Crystal & Space group & Case & Method & Result \\
\hline
theta-Al$_2$Cu & - & $\mathrm{Cd_{Cu}}$ defect, 12.5% Cd-doped & DFT-r2SCAN & D(E) averaged from about 0.4 eV below to about 0.4 eV above E$_F$ 0.313 states/eV per atom \\
monoclinic Sc$_2$Zr$_2$O$_7$ & No. 12 & - & DFT-HSE06 & lattice parameter a 6.676 Å; lattice constant b 8.996 Å; c-axis lattice parameter 5.481 Å; volumetric mass density 3.946 g/cc; ⟨d$_{NN}$⟩ 1.985 Å; β (conventional cell) 100.7 degrees \\